[rMS-RPBEl] tetragonal HfTiRhAu₃ (P4mm), superlattice, 2/2 stacking: E_form = -0.7 eV per atom
[r2SCAN] rhombohedral Al₂PBi (R3̄m): E_form = -0.1 eV per atom
[r2SCAN+SOC] Cu2SnSTe2 (Imm2) (remark: doubtful: it includes the strain energy of another functional's geometry): E_form = -0.2 eV per atom
[PET-MAD-S 1.6 (machine-learned potential)] orthorhombic BeCu₂SiSe₄ (Amm2): E_form = -0.5 eV per atom
[SevenNet-l3i5 (machine-learned potential)] tetragonal ZrTiNb₄Cd₂ (P4̄m2), superlattice, 1/1 stacking: E_form = 0.1 eV per atom
[AM05] monoclinic Hg₂ZnCdS₄ (Cm), superlattice, 1/1 stacking (remark: doubtful: it includes the strain energy of another functional's geometry): E_form = -0.4 eV per atom
[PBEsol] hexagonal ZrMnGaC (P6̄m2): E_form = -0.4 eV per atom
[HSE06] AlInB4 (Pmma), 2 + 2 superlattice: E_form = 0.3 eV per atom
[r2SCAN] tetragonal SrZnPF (P4/nmm): E_form = -2.1 eV per atom
[LDA] orthorhombic NbPd₃ (Pmmn) (remark: doubtful: it includes the strain energy of another functional's geometry): E_form = -0.5 eV per atom
[PBEsol] trigonal Sc₂C (P3̄m1): E_form = -0.5 eV per atom
[rVV10] trigonal TaNbPt₂Se₆Te₂ (P3m1), superlattice, 2/2 stacking: E_form = -0.4 eV per atom